Q: What does r2SCAN give for an In atom (with a share of the trapped electrons; neighbours O at 2.08, 2.12, 2.27 and 2.29 Å; nearest metal In at 3.04 Å; 1.71 Å from the defect) at an O vacancy (charge 0; the missing O was bonded to 3 In; nearest metals In at 1.7 Å, In at 2.0 Å, In at 2.1 Å, In at 3.7 Å and In at 3.7 Å) in amorphous In-Ga-O with In:Ga = 3:1 (remark: such values missed their lab check, which had only other elements; a learned potential made the glass; the structure isn't a minimum in HSE06; it may ionize in a larger cell)?
A: The quadrupole coupling C_Q of ¹¹⁵In is 284 MHz and the field-gradient asymmetry η is 0.78.

Q: What does HSE06 on r2SCAN geometries give for an In atom (bonded to 6 O; 3.34 Å from the defect) at interstitial H (charge -1; as a hydroxyl; nearest metals Ga at 2.4 Å, In at 2.6 Å, In at 2.6 Å, Ga at 2.8 Å and In at 2.9 Å) in amorphous In-Ga-O with In:Ga = 2:1 (remark: such values missed their lab check, which had only other elements; a learned potential made the glass; metals trap two of the electrons, and in HSE06 such forms are almost never as stable as charge +1)?
A: The quadrupole coupling C_Q of ¹¹⁵In is 195 MHz.

Q: What does r2SCAN with semicore states give for an In atom (bonded to 5 O at 2.05 to 2.18 Å) in am-In<sub>2</sub>O<sub>3</sub> (melt-quench model no. 3, without defects) (remark: such values missed their lab check, which had only other elements; a learned potential made the glass; the sign means little, as η is near 1)?
A: The quadrupole coupling C_Q of ¹¹⁵In is 148 MHz.

Q: What does HSE06 on r2SCAN geometries give for an In atom (bonded to 5 O; 3.56 Å from the defect) at an O vacancy holding one H (charge +1; as H on metal; the missing O was bonded to 1 In, 1 Ga and 1 Zn; nearest metals In at 2.0 Å, Zn at 2.0 Å, Ga at 3.4 Å, In at 3.6 Å and Zn at 4.1 Å) in low-density a-InGaZnO<sub>4</sub> (ρ = 4.75 g/cm³) (remark: such values missed their lab check, which had only other elements; a learned potential made the glass; the sign means little, as η is near 1)?
A: The quadrupole coupling C_Q of ¹¹⁵In is 113 MHz.

Task: estimate the r2SCAN result for an In atom (bonded to 6 O at 2.12 to 2.26 Å) in amorphous mixed oxide of indium, gallium and zinc in the atomic proportions 10:1:1 (melt-quench model no. 4, without defects) (remark: such values missed their lab check, which had only other elements; a learned potential made the glass).
Answer: quadrupole coupling C_Q of ¹¹⁵In -114 MHz and field-gradient asymmetry η 0.76

Task: estimate the r2SCAN result for an In atom (bonded to 6 O; 3.89 Å from the defect) at an O vacancy holding one H (charge -1; as H on metal; the missing O was bonded to 1 In and 2 Ga; nearest metals Zn at 1.7 Å, In at 1.8 Å, In at 2.3 Å, In at 2.4 Å and Ga at 3.5 Å) in amorphous mixed oxide of indium, gallium and zinc in the atomic proportions 4:1:1 (remark: such values missed their lab check, which had only other elements; a learned potential made the glass; metals trap two of the electrons, and in HSE06 such forms are almost never as stable as charge +1).
Answer: quadrupole coupling C_Q of ¹¹⁵In 234 MHz and field-gradient asymmetry η 0.49

Q: What does HSE06 on r2SCAN geometries give for an In atom (bonded to 4 O and 1 H; to 5 O without the defect; 1.98 Å from the defect) at an O vacancy holding one H (charge +1; as H on metal; the missing O was bonded to 2 In, 1 Ga and 1 Zn; nearest metals Ga at 1.7 Å, In at 2.1 Å, In at 2.6 Å, Zn at 2.6 Å and Ga at 3.7 Å) in amorphous mixed oxide of indium, gallium and zinc in the atomic proportions 1:3:2 (remark: such values missed their lab check, which had only other elements; a learned potential made the glass)?
A: The quadrupole coupling C_Q of ¹¹⁵In is -354 MHz.

Task: estimate the r2SCAN result for an In atom (bonded to 6 O; 3.79 Å from the defect) at an O vacancy (charge 0; the missing O was bonded to 1 In, 1 Ga and 1 Zn; nearest metals Ga at 1.5 Å, Zn at 1.6 Å, In at 2.1 Å, In at 3.2 Å and In at 3.4 Å) in amorphous mixed oxide of indium, gallium and zinc in the atomic proportions 4:2:3 (remark: such values missed their lab check, which had only other elements; a learned potential made the glass).
Answer: quadrupole coupling C_Q of ¹¹⁵In 136 MHz and field-gradient asymmetry η 0.59

Q: What does r2SCAN give for an In atom (bonded to 5 O; 3.88 Å from the defect) at an O vacancy (charge +2; the missing O was bonded to 2 In, 1 Ga and 1 Zn; nearest metals Zn at 2.1 Å, In at 2.5 Å, In at 2.5 Å, Ga at 2.7 Å and In at 3.5 Å) in amorphous In-Ga-Zn oxide (In:Ga:Zn = 3:1:1) (remark: such values missed their lab check, which had only other elements; a learned potential made the glass; includes a lasting rearrangement of the glass)?
A: The quadrupole coupling C_Q of ¹¹⁵In is 259 MHz and the field-gradient asymmetry η is 0.66.

Q: What does r2SCAN give for an In atom (bonded to 6 O; 3.38 Å from the defect) at interstitial H (charge -1; as H on metal; nearest metals In at 1.8 Å, Zn at 1.9 Å, Zn at 1.9 Å, Zn at 2.3 Å and Ga at 3.2 Å) in amorphous mixed oxide of indium, gallium and zinc in the atomic proportions 2:1:1 (remark: such values missed their lab check, which had only other elements; a learned potential made the glass; usually not the lowest form at this charge)?
A: The quadrupole coupling C_Q of ¹¹⁵In is -105 MHz and the field-gradient asymmetry η is 0.63.

Task: estimate the LAK on r2SCAN geometries result for an In atom (with a share of the trapped electrons; neighbours O at 2.10, 2.24, 2.32, 2.39 and 2.43 Å; nearest metal In at 2.83 Å; 2.41 Å from the defect) at interstitial H (charge -1; as a hydroxyl; nearest metals Ga at 2.3 Å, In at 2.4 Å, In at 2.6 Å, Zn at 2.7 Å and In at 2.9 Å) in amorphous In-Ga-Zn oxide (In:Ga:Zn = 2:1:2) (remark: such values missed their lab check, which had only other elements; a learned potential made the glass; metals trap two of the electrons, and in HSE06 such forms are almost never as stable as charge +1).
Answer: quadrupole coupling C_Q of ¹¹⁵In -306 MHz and field-gradient asymmetry η 0.29

Task: estimate the LAK on r2SCAN geometries result for an In atom (bonded to 4 O and 1 H; to 5 O without the defect; 2.17 Å from the defect) at an O vacancy holding two H (charge +2; as one H on metal and a hydroxyl; the missing O was bonded to 2 In and 1 Ga; nearest metals Ga at 1.8 Å, In at 2.2 Å, In at 2.4 Å, Ga at 3.4 Å and Zn at 3.5 Å) in amorphous mixed oxide of indium, gallium and zinc in the atomic proportions 3:1:2 (remark: such values missed their lab check, which had only other elements; a learned potential made the glass).
Answer: quadrupole coupling C_Q of ¹¹⁵In 132 MHz